Crystal	Space group	Case	Functional	Remark	Result
Zr₄NbC₅	I4/m, no. 87	-	SevenNet-l3i5 (machine-learned potential)	-	Voigt–Reuss–Hill shear modulus 153.4 GPa; modulus of elasticity (Hill average) 377.1 GPa; elastic stiffness coefficient c11 467.6 GPa; elastic stiffness coefficient c12 124.4 GPa; elastic stiffness coefficient c13 106.6 GPa; elastic stiffness coefficient c33 476.5 GPa
1T-NbS2	P-3m1	-2.4% uniaxial strain along [1-100]	r2SCAN+D3(BJ)	-	average DOS within approximately ±0.2 eV of the Fermi level 0.546 states/eV per atom; mean carrier speed at the Fermi energy 4.855 10⁵ m/s; strain energy 5.483 meV per atom; uniaxial stress σ (positive in tension) -3.910 GPa
ScVCu4Ga2	P4/mmm	-	MACE-MPA-0 (machine-learned potential)	not the ground state	ΔH_f -0.07 eV/atom
Y2W	I4/mmm	at 2 GPa	PBEsol	-	lowest Γ-point phonon frequency excluding acoustic modes (imaginary reported as negative) 104.8 cm⁻¹
TiRhCu₄	F4̄3m, no. 216	-	HSE06	doubtful: it includes the strain energy of another functional's geometry	ΔH_f -0.15 eV/atom
ScBr₂I	C2/m, no. 12	-	r2SCAN+D3(BJ)	-	mean atomic volume 33.3 Å3/atom
Sr4ZnCdGe4O2S12	P-4	-	r2SCAN	doubtful	harmonic mean of the directional hole effective masses 1.833 m_e
CoAg₃Cu₄	P2/m, no. 10	-	SevenNet-0 (machine-learned potential)	-	lowest Γ-point phonon frequency excluding acoustic modes (imaginary reported as negative) 11.73 cm⁻¹
IrSi	P2₁/c, no. 14	-	r2SCAN+D3(BJ)	-	calculated band-gap energy 0.00 eV
Ge₄SSe₂Te	R3m, no. 160	-	HSE06	-	ΔH_f -0.12 eV/atom
rhombohedral double perovskite Ba₂BiSbO₆	-	+0.5% biaxial strain in the (0001) plane	PBEsol+D3	-	calculated lowest direct band-gap energy E_dir 2.782 eV
InAlAs₂	P3m1, no. 156	-	SCAN0	-	calculated lowest direct band-gap energy E_dir 2.142 eV
V₁₀MnCuSi₄	I4̄2m, no. 121	at 10 GPa	PBEsol	-	average DOS within approximately ±0.4 eV of the Fermi level 0.719 states/eV per atom
NbRuCoAl	F4̄3m, no. 216	-	LAK	-	net spin moment 0.25 μB/atom
BaCuZn₂	Cmcm, no. 63	-	TM	doubtful: it includes the strain energy of another functional's geometry	ΔH_f -0.09 eV/atom
Cd₃Hg₃S₂Te₄	Pm, no. 6	-	Stillinger-Weber (force field)	-	bulk elastic modulus 48 GPa